Calculated properties

At the HSE06@PBE level, HfSiO$_4$ [Pmmm, no. 47] (under 5 GPa) shows a calculated smallest direct gap of 3.918 eV.